Task: estimate the PBEsol result for polar orthorhombic ZrO$_2$ ((010) biaxial strain, ε = -1.5%) (remark: doubtful).
Answer: electron effective mass 1.74 m_0

Q: What does HSE06+D3 give for C$_2$Cl$_4$N$_3$P in Cmcm (remark: doubtful)?
A: The electron effective mass is 4.65 m_0.

Q: What does MN15-L give for ordered MgSnP$_{1.5}$As$_{0.5}$ in C2?
A: The electron effective mass is 0.35 m_0.

Q: What does PBEsol give for Ag2CO3 in P21/m (-1.5% uniaxial strain along [100])?
A: The electron effective mass is 0.78 m_0.

Task: estimate the HSE03+SOC result for InGa$_3$Al$_3$Sb$_7$ in R3m.
Answer: electron effective mass 0.05 m_0

When unstrained GaN (zincblende, F-43m) is measured, the electron mass is 0.15 m_e (band edge).
Task: estimate the LDA result for zinc blende GaN in F$\bar{4}$3m (ε_[110] = +0.8%, uniaxial).
Answer: electron effective mass 0.16 m_0

Q: What does rev-vdW-DF2 give for SbNSe in P2$_1$/c (remark: doubtful)?
A: The electron effective mass is 0.74 m_0.

When Nb2O5 (α) is measured, the electron mass is 4 m_e (oxygen-deficient, n-type, Seebeck effect).
Q: What does PBEsol give for N-Nb$_2$O$_5$ in C2/m?
A: The electron effective mass is 0.64 m_0.

Q: What does GLLB-SC give for ordered Mg$_{0.125}$Cd$_{0.75}$Zn$_{0.125}$S in P$\bar{4}$2m (at 2 GPa)?
A: The electron effective mass is 0.20 m_0.

Task: estimate the r2SCAN result for CuAgGa2S3Te in Cm.
Answer: electron effective mass 0.14 m_0

Task: estimate the HSE06 result for In$_2$S$_3$ in Cc (ε_[010] = -1.5%, uniaxial).
Answer: electron effective mass 0.24 m_0

Q: What does revTPSS give for Cs$_2$InSb in P2$_1$/m (ε_[010] = +0.5%, uniaxial) (remark: doubtful)?
A: The electron effective mass is 1.00 m_0.

Task: estimate the r2SCAN+D3(BJ) result for CsMg$_3$CdP$_3$ in Pmm2.
Answer: electron effective mass 0.36 m_0

Q: What does r2SCAN+D3(BJ) give for ordered CuSbSe$_{0.75}$S$_{0.25}$Te in Pm (under biaxial strain of -3% in the (001) plane, other dimensions fixed)?
A: The electron effective mass is 0.18 m_0.

Q: What does mBEEF give for Al4NP2As in P3m1?
A: The electron effective mass is 0.20 m_0.

Q: What does HLE17 give for H$_2$Ca$_2$O$_3$ in P$\bar{3}$m1 (ε_[11$\bar{2}$0] = -1.6%, uniaxial) (remark: doubtful)?
A: The electron effective mass is 0.98 m_0.